Computed values

[r2SCAN ΔSCF] amorphous In-Ga-Zn-O (In:Ga:Zn = 1:3:2), O atom (of a hydroxyl; neighbours Ga at 2.00 Å (which has 5 O), In at 2.38 Å (6 O); H at 0.966 Å; 0.97 Å from the defect) at interstitial H (charge -1; as a hydroxyl; nearest metals Ga at 2.4 Å, Ga at 2.7 Å, Ga at 2.7 Å, In at 2.7 Å and In at 2.8 Å) (remark: a learned potential made the glass; metals trap two of the electrons, and in HSE06 such forms are almost never as stable as charge +1; without the cell's charged background, about 0.2 eV higher per unit of positive charge): core-level O 1s binding-energy shift (relative to its element's mean in the defect-free film) = 0.44 eV
[DFT (PBEsol)] Hf0.5Zr0.5O2 (polar orthorhombic, No. 29) doped with Ge and Ce on 3.12% and 3.12% of the cation sites respectively, stress-free, one quasi-random Hf15Zr15GeCeO64 cell, uniform polarization reversal with oxygen crossing the cation planes, through Pbcm (remark: not checked against measurements): switching barrier = 150.8 meV per formula unit, energy of the reversed state relative to the start, with the dopants left in place = 1.8 meV per formula unit, spontaneous polarization (half the charge switched along c) = 71.7 μC/cm²
[DFT (r2SCAN)] Al3Sc (space group Pm-3m, #221), L12 structure, under a constant hydrostatic pressure of 4 GPa, in tension along [111], other stresses relaxed, stress and strain counted from the hydrostatic state (remark: past the first instability in r2SCAN): distance between the Al-Al neighbours that the load stretches most (at 17.5% tensile strain) = 3.177 Å, distance between the Al-Al neighbours that the load stretches most (at 20% tensile strain) = 3.226 Å, distance between the Al-Al neighbours that the load stretches most (at 22.5% tensile strain) = 3.276 Å, distance between the Al-Al neighbours that the load stretches most (at 25% tensile strain) = 3.326 Å, distance between the Al-Al neighbours that the load stretches most (at 27.5% tensile strain) = 3.376 Å, distance between the Al-Al neighbours that the load stretches most (at 30% tensile strain) = 3.427 Å
[rev-vdW-DF2] CO adsorption complex on clean Au(111), coverage 0.86 per nm², intact (remark: the real surface's reconstruction is left out): shortest bond from adsorbate C to surface Au = 2.02 Å
[RPBE//r2SCAN+rVV10] otherwise clean (110)-oriented InP surface, reaction C2H5* + H* → C2H6(g) (recombinative desorption) at two bonded surface atoms (In-C2H5 and P-H), 1.47 nm² cell (remark: r2SCAN+rVV10 missed its lab check on barriers; a higher saddle may lie on the way): activation barrier = 1.70 eV, reverse barrier (from the adsorbed products) = 2.17 eV
[RPBE on rescaled r2SCAN geometries] Rh (space group Fm-3m, #225), freestanding (100) thin film (t = 1.14 nm), 6 atomic layers, with 6.9 Cl atoms/nm² adsorbed in an ordered layer on the top face, 300 K, current along [001] (remark: not checked against measurements; functionals differ widely on its moments): ballistic conductance per width (Fermi level shifted by -0.2 eV) = 21.0 G₀/nm, ballistic conductance per width (Fermi level shifted by -0.1 eV) = 19.9 G₀/nm, ballistic conductance per width (Fermi level shifted by +0.1 eV) = 21.9 G₀/nm, ballistic conductance per width (Fermi level shifted by +0.2 eV) = 20.9 G₀/nm
[r2SCAN+rVV10] bare (10-10) facet of GaN, band of the antisymmetric Si-C stretch of CH3 bonded to Si (mixed with the rock of CH3 bonded to Si; the lower in wavenumber of 2 such; one mode per cell) at the reacting site after the step SiMe3(NMe2) → SiMe3* + NMe2*, 1.0 nm² cell (remark: not checked against measurements; the product may have lower forms): infrared intensity (per cell, field normal to the surface) = 0.6 km/mol
[DD-PBE0 on HSE06 geometries] rutile TiO2 (space group P42/mnm), F on O's site next to F on O's site, charge +1, spin 1/2, about C1 symmetry, nucleus: Ti with 6 O at 1.86 to 2.03 Å, 2.87 Å from the atom with the most spin (remark: hardly checked against measurements for such a metal; this charge is never the stable one; the orbital term is left out, and may be large): axial ⁴⁷Ti hyperfine coupling b (A∥ = a + 2b) = -1.54 MHz
[RPBE] isolated B adatom on the clean, Ti-terminated TiN(111) surface (remark: the same calculation in r2SCAN+rVV10 missed its lab check on barriers; the program warned about an electronic state; the slab's magnetism may be an artefact): hopping diffusion barrier in the easiest direction = 0.773 eV
[hybrid DFT (HSE06)] As vacancy with added H near the Al2O3/In-terminated InAs(001) interface, 2.0 Å into the InAs from interface 1, the upper cation-terminated (001) face of InAs against Al2O3 (remark: one site in one model; its depth differs with its charge): net spin moment (charge state 0) = 0.00 μB, length of the H atom's shortest bond, to In (charge state 0) = 1.743 Å, intrinsic atomic orbital (IAO) charge of the H atom (charge state 0) = -0.17 e
[harmonic transition-state theory on r2SCAN+rVV10//rev-vdW-DF2] the reaction Al(Me-amd)(C2H5)2* → Al(Me-amd)(C2H5)* + C2H5* on Al/Cu-terminated η2-CuAl(001) (axes b < c < a), Me-amd: N,N'-dimethylacetamidinate (remark: the same calculation in rev-vdW-DF2 missed its lab check on barriers; no saddle was found on the path): log10 of the forward rate constant in s⁻¹ (200 °C) = 12.1, log10 of the forward rate constant in s⁻¹ (300 °C) = 12.6, log10 of the forward rate constant in s⁻¹ (400 °C) = 12.9, log10 of the backward rate constant in s⁻¹ (300 °C, per site at unit coverages) = 3.2, log10 of the reaction probability per collision from the gas (300 °C) = 0.0
[RPBE//r2SCAN+rVV10] (2×1) Si0.5Ge0.5(100) with one hydrogen atom chemisorbed on each atom of the surface dimers, etch step (*Si)Ge(OH)3 + H2O(g) + H2O(g) → *SiH + Ge(OH)4(g) + H2O(g) (H2O breaking the last Ge-Si back bond, with a second H2O as the proton's relay; once the site has reacted with 2 H2O), at the Ge that starts bonded to O at 1.78, O at 1.79, O at 1.80 and Si at 2.39 Å, whose 2.39 Å bond breaks, 1.22 nm² cell (remark: r2SCAN+rVV10 missed its lab check on barriers; a lower path may exist; one random arrangement of the alloy): activation barrier (from the adsorbed state) = 2.02 eV, transition-state energy (relative to the separated reactants) = 1.53 eV, overall barrier (largest rise from any state to a later one, desorption included) = 2.02 eV
[PBEsol on HSE06 geometries] m-HfO2, F_O–Sc_Hf complex, charge +1, spin 1/2, on the O site with 3 Hf at a mean 2.08 Å, about C1 symmetry, nucleus: O with 1 Sc at 2.16 Å and 2 Hf at 2.17 to 2.23 Å, with the most spin: isotropic ¹⁷O hyperfine coupling a = -16.4 MHz, axial ¹⁷O hyperfine coupling b (A∥ = a + 2b) = -67.1 MHz, quadrupole coupling eQVzz/h of ¹⁷O = -7.41 MHz, net spin on the atom (in its Voronoi cell) = 0.466 electrons
[r2SCAN+rVV10//rev-vdW-DF2] SiH2I2* on TaSi2(10-12) (Si-terminated) with 6.5 I per nm² pre-adsorbed, 1.53 nm² cell (remark: the same calculation in rev-vdW-DF2 missed its lab check on clean surfaces; the surface itself rearranges; an adsorbed state may be short-lived; it may split as it lands; the search may have missed a lower arrangement of the layer): adsorption energy (negative if bound) = -0.56 eV
[HSE06 on r2SCAN+rVV10 geometries] magnesium-doped Hf0.5Zr0.5O2 in the polar Pca2_1 phase, Mg on 6.25% of cation sites with compensating V_O on 3.12% of O sites, (001) film at 0% biaxial strain, one quasi-random Hf15Zr15Mg2O62 cell, uniform polarization reversal with the polar and spacer layers swapping roles: calculated band gap (at the transition state) = 5.44 eV
[rev-vdW-DF2] bare WC(0001), ending in W, ordered monolayer of the phosphonic acid C4H11O3P (R-PO(OH)2 → RPO3H* + ½ H2, R = butyl) (remark: this kind of calculation missed its lab check): packing density with the lowest energy per molecule (out of 3.42, 3.9 and 4.55) = 4.55 molecules/nm²
[ωB97M-V//r2SCAN+rVV10] (0001) surface of LaF3, ligand transfer F* + HBr → Br* + HF, which hands Br to a top La atom (originally bonded to 9 F), 1.33 nm² cell (remark: not checked against measurements): energy of the most strongly bound state found (relative to the separated reactants) = -1.09 eV, reaction energy (from the most strongly bound state found to the separated products) = 0.80 eV
[DFT (r2SCAN)] added boron atom in amorphous Ta36Si14N50, in one cell, at the highest saddle of the easiest endless path, with nearby atoms N 1.54, N 1.57, Si 2.08, Ta 2.34, Ta 2.34, Ta 2.79 Å away (remark: a learned potential made the glass; no mode is imaginary here, as the unstable one also moves the host): vibrational frequency of B in the fixed host (lowest of three modes) = 164 cm⁻¹, vibrational frequency of B in the fixed host (middle of three modes) = 617 cm⁻¹, vibrational frequency of B in the fixed host (highest of three modes) = 707 cm⁻¹
[rev-vdW-DF2//r2SCAN+rVV10] (111) surface of CdF2, reaction CdI* + F* + HI(g) → CdI2* + HF(g) at a top Cd atom (originally bonded to 7 F), 1.50 nm² cell (remark: not checked against measurements; a state may be metastable): reaction energy of the ligand's uptake = -1.03 eV
[HSE06 (partly with r2SCAN force constants) + T-matrix and Boltzmann transport] AlN, Zr_Al, charge -1, 2 unpaired electrons, no free-carrier scattering, 1e20 defects/cm³, averaged over directions (remark: the same calculation in r2SCAN missed its lab check on dopants that give free carriers; the defect's scattering is probably a little low; leaves out scattering by the defect's spin or reorientation; from a small supercell, whose images affect the defect strongly): lattice thermal conductivity at 300 K (free paths limited by boundaries to 20 nm) = 25.6 W/(m K), lattice thermal conductivity at 300 K (free paths limited by boundaries to 100 nm) = 47.4 W/(m K), lattice thermal conductivity at 300 K (free paths limited by boundaries to 1000 nm) = 70.7 W/(m K)
[rev-vdW-DF2] Ru(0001) (clean), band of the Si-H stretch of SiH bonded to three Ru (one mode per cell) at the reacting site after the step SiH3* → SiH2* + H* (earlier: SiH4 dissociates at its bond to H), 1.0 nm² cell (remark: not checked against measurements; other bonds also changed, which the equation doesn't show; the product may have lower forms): infrared intensity (per cell, field normal to the surface) = 39 km/mol
[hybrid DFT (HSE06)] beta-Ga2O3 (space group C2/m), C on O's site next to Fe on Ga's site, in its lowest form at each charge (remark: the supercell may bias an open shell's anisotropy; not checked against measurements): change in formation energy at a hydrostatic volume change of -1.5% (charge +1, Fermi level at the valence band top) = 99 meV, change in formation energy at a hydrostatic volume change of +1.5% (charge +1, Fermi level at the valence band top) = -101 meV, change in formation energy at -2% biaxial strain in the (001) plane (charge +1, Fermi level at the valence band top) = 493 meV, change in formation energy at +2% biaxial strain in the (001) plane (charge +1, Fermi level at the valence band top) = -408 meV, change in formation energy at -1% strain under uniaxial stress along [100] (charge +1, Fermi level at the valence band top) = 104 meV, change in formation energy at +1% strain under uniaxial stress along [100] (charge +1, Fermi level at the valence band top) = -100 meV
[HSE06 on r2SCAN+rVV10 geometries] planar-constrained hexagonal h-ZnO doped with Ti on 4.17% of cation sites and charge-balanced by 4.17% cation vacancies, stress-free, one quasi-random Zn44Ti2O48 cell (remark: not checked against measurements): highest filled level relative to the wurtzite phase's (aligned at the anions) = -0.27 eV, lowest empty level relative to the wurtzite phase's (aligned at the anions) = 0.05 eV
[r2SCAN+rVV10 + SOC] Ge adsorbed on free-standing single-layer h-BN (remark: such values missed their lab check): transition level above valence band (+2/+1) = -1.82 eV, transition level relative to the vacuum level (+2/+1) = -7.86 eV, transition level above valence band (+1/0) = 0.67 eV, transition level relative to the vacuum level (+1/0) = -5.37 eV, transition level above valence band (0/-1) = 4.40 eV, transition level relative to the vacuum level (0/-1) = -1.65 eV
[r2SCAN molecular dynamics] α-quartz SiO2(0001) with 9.7 geminal silanols per nm², one impact of a neutral 25 eV Ar atom, incident along the normal, on a line that passes 1.53 Å from O at the top and 1.77 Å from H 0.1 Å below the top, slab at 0 K (remark: not checked against measurements; the total energy wasn't well conserved; one trajectory, not a mean): kinetic energy of the reflected Ar = 2.46 eV, share of its energy that the reflected Ar keeps = 9.9 %
[ωB97M-V/SMD//B3LYP-D4 with 12 explicit outer waters] aqueous equilibrium [Ag(C3H2O4)(H2O)]⁻ + C3H2O4²⁻ ⇌ [Ag(C3H2O4)2]³⁻ + H2O, ligand, in any protonation state: malonate (remark: this method missed its lab check; the method's mean absolute error on like measurements is 2.5 log units): log10 of the binding constant at 25 °C = -5.3, standard Gibbs energy of reaction at 25 °C = 30.2 kJ/mol
[RPBE-D3//r2SCAN+rVV10] hexafluorobutadiene adsorbed on hydroxylated bixbyite In2O3(111), with 3.4 bridging OH per nm², coverage 0.56 per nm², intact (remark: not checked against measurements; electrons probably enter the slab's conduction band, so it's sensitive to the cell and method; a lower structure may have been missed; a bond of the surface opens): adsorption energy (negative if bound) = -1.41 eV
[DFT (r2SCAN)] Ge atom occupying an Nb site in amorphous NbN, mean over sites (remark: not checked against measurements; a learned potential made the glass): substitution energy (against bulk Ge and bulk Nb) = 2.92 eV
[r2SCAN+rVV10] a shorted capacitor of wurtzite AlN (0001) between Al(111) electrodes, 8 cation planes thick, fcc Al strained to fit the film, abrupt single-domain model, polarized from bottom to top, with one N vacancy in the layer of cation plane 3 from the bottom, one per 58 Å², neutral cell, planes counted from the interface that the polarization points away from (remark: not checked against measurements; an electrode reconstructed): density of states at the Fermi level in cation plane 1 = 0.0039 per eV per cation, density of states at the Fermi level in cation plane 2 = 0.00059 per eV per cation, density of states at the Fermi level in cation plane 3 = 7.4e-05 per eV per cation, density of states at the Fermi level in cation plane 4 = 1e-05 per eV per cation, density of states at the Fermi level in cation plane 5 = 4e-05 per eV per cation, density of states at the Fermi level in cation plane 6 = 0.00034 per eV per cation
[DFT (r2SCAN)] amorphous In-Ga-Zn oxide (In:Ga:Zn = 1:4:1), O atom (neighbours Ga at 1.82 Å (which has 4 O), Ga at 1.87 Å (5 O), Ga at 2.03 Å (5 O); 2.81 Å from the defect) at an O vacancy (charge 0; the missing O was bonded to 1 In and 2 Ga; nearest metals Ga at 1.8 Å, In at 1.8 Å, Ga at 2.6 Å, Ga at 3.3 Å and Ga at 3.3 Å) (remark: such values missed their lab check; a learned potential made the glass): quadrupole coupling C_Q of ¹⁷O = 4.99 MHz, field-gradient asymmetry η = 0.53
[DD-PBE0 on HSE06 geometries] sapphire (Al2O3), Mn_Al, charge 0, spin 2, about C1 symmetry, nucleus: Al with 6 O at 1.85 to 1.97 Å, 2.81 Å from the atom with the most spin (remark: the isotropic part lacks core polarization): isotropic ²⁷Al hyperfine coupling a = 2.35 MHz, axial ²⁷Al hyperfine coupling b (A∥ = a + 2b) = 0.92 MHz
[r2SCAN+rVV10] bare Al(111), reaction N2H4 → NH2* + NH2* (dissociative adsorption), 1.10 nm² cell (remark: a structure isn't fully relaxed): zero-point correction to the activation barrier (from the adsorbed state) = -0.11 eV, zero-point correction to the transition-state energy (relative to the separated reactants) = -0.04 eV